Simulation summary

At the DFT-r2SCAN level, Rh<sub>2</sub>MgSi (Fm-3m, no. 225) shows an average Bader volume of Mg of 4.6 Å^3, an average Bader volume of Rh of 18.0 Å^3 and an average Bader volume of Si of 12.1 Å^3. According to r2SCAN+rVV10, Mn<sub>2</sub>Na<sub>3</sub>Se<sub>4</sub> (C2/c, no. 15) has an average Bader volume of Na of 9.8 Å^3, an average Bader volume of Mn of 13.9 Å^3 and an average Bader volume of Se of 38.6 Å^3. At the DFT-r2SCAN level, Cu<sub>2</sub>BiPrO<sub>2</sub>S<sub>2</sub> (P4mm, no. 99) shows an average Bader volume of Pr of 17.4 Å^3, an average Bader volume of Bi of 18.9 Å^3, an average Bader volume of Cu of 12.4 Å^3, an average Bader volume of O of 12.5 Å^3 and an average Bader volume of S of 22.3 Å^3. At the DFT-r2SCAN level, ScCeSe<sub>3</sub> (Cmcm, no. 63) shows an average Bader volume of Ce of 20.7 Å^3, an average Bader volume of Sc of 10.8 Å^3 and an average Bader volume of Se of 31.1 Å^3. According to DFT-r2SCAN, Al<sub>9</sub>Ni<sub>3</sub>Ca<sub>2</sub> (C2/c, no. 15) has an average Bader volume of Ca of 12.7 Å^3, an average Bader volume of Ni of 26.5 Å^3 and an average Bader volume of Al of 12.9 Å^3. According to r2SCAN+rVV10, ZrB<sub>4</sub>H<sub>16</sub> (P-43m, no. 215) has an average Bader volume of Zr of 11.2 Å^3, an average Bader volume of B of 4.0 Å^3 and an average Bader volume of H of 10.3 Å^3. According to r2SCAN+rVV10, TaOSCl<sub>7</sub> (Pnma, no. 62) has an average Bader volume of Ta of 10.7 Å^3, an average Bader volume of O of 15.6 Å^3, an average Bader volume of S of 14.2 Å^3 and an average Bader volume of Cl of 30.3 Å^3. According to DFT-r2SCAN, Hf<sub>2</sub>Ba<sub>3</sub>O<sub>5</sub>S<sub>2</sub> (I4/mmm, no. 139) has an average Bader volume of Ba of 23.1 Å^3, an average Bader volume of Hf of 10.4 Å^3, an average Bader volume of O of 14.1 Å^3 and an average Bader volume of S of 29.4 Å^3. At the r2SCAN+rVV10 level, FeOCl-type ZrNI shows an average Bader volume of Zr of 12.1 Å^3, an average Bader volume of N of 15.4 Å^3 and an average Bader volume of I of 45.2 Å^3. According to DFT-r2SCAN, BiLaO<sub>2</sub>S (P2<sub>1</sub>/m, no. 11) has an average Bader volume of La of 19.6 Å^3, an average Bader volume of Bi of 21.4 Å^3, an average Bader volume of O of 13.8 Å^3 and an average Bader volume of S of 33.2 Å^3. According to r2SCAN+rVV10, C<sub>7</sub>H<sub>10</sub>ClN<sub>3</sub>O<sub>3</sub>S (P-1, no. 2) has an average Bader volume of C of 9.7 Å^3, an average Bader volume of H of 4.2 Å^3, an average Bader volume of O of 17.0 Å^3, an average Bader volume of N of 16.7 Å^3, an average Bader volume of S of 5.1 Å^3 and an average Bader volume of Cl of 28.1 Å^3. At the DFT-r2SCAN level, Hf5Zn4Al (P4/mmm) shows an average Bader volume of Hf of 17.0 Å^3, an average Bader volume of Zn of 18.4 Å^3 and an average Bader volume of Al of 19.7 Å^3. At the DFT-r2SCAN level, Ca3YRh8 (R3m) shows an average Bader volume of Ca of 12.5 Å^3, an average Bader volume of Y of 14.8 Å^3 and an average Bader volume of Rh of 19.8 Å^3. At the DFT-r2SCAN level, Ga<sub>2</sub>Mn (P4/mmm, no. 123) shows an average Bader volume of Mn of 12.5 Å^3 and an average Bader volume of Ga of 18.2 Å^3. At the DFT-r2SCAN level, InCu<sub>4</sub>Hf (F-43m, no. 216) shows an average Bader volume of Hf of 14.6 Å^3, an average Bader volume of Cu of 13.3 Å^3 and an average Bader volume of In of 18.2 Å^3. According to DFT-r2SCAN, LiIO<sub>2</sub>F<sub>2</sub> (Cmcm, no. 63) has an average Bader volume of Li of 3.4 Å^3, an average Bader volume of I of 14.8 Å^3, an average Bader volume of O of 15.7 Å^3 and an average Bader volume of F of 15.0 Å^3.